Calculated properties

compound & space group & theory & C_abs/V of a small sphere in water (400–700 nm) [μm²/μm³] & C_abs/V of a small sphere in water (700–1350 nm) [μm²/μm³] \\
\hline
Fe5AlSi4 & P4/mmm, No. 123 & r2SCAN & 12 & 6.0 \\
NbRuRhGe & I-4m2, No. 119 & r2SCAN & 7.2 & 2.9 \\